DFT results

Task: estimate the HSE result for the vanadium interstitial in diamond cubic elemental silicon (Fd-3m, #227) (charge +1, spin 2, about D2d symmetry, nucleus: V with 10 Si at 2.47 to 2.75 Å, part of the defect and with the most spin) (remark: the ground state is unsure).
Answer: net spin on the atom (in its Voronoi cell) 2.790 electrons, net s spin on the atom (in its PAW sphere) 0.023 electrons, net p spin on the atom (in its PAW sphere) 0.027 electrons and net d spin on the atom (in its PAW sphere) 2.529 electrons